First-principles data

- bare InAs(110), etch step Br2(g) → Br (on 1 As) + Br (on 1 In) (Br2 breaking its Br-Br bond), 1.57 nm² cell: r2SCAN+rVV10 (remark: its k-points omit Γ, so the gap may be too wide) highest occupied level of the slab relative to the vacuum level before reaction -5.40 eV, lowest unoccupied orbital energy of the initial slab on the absolute vacuum scale -3.72 eV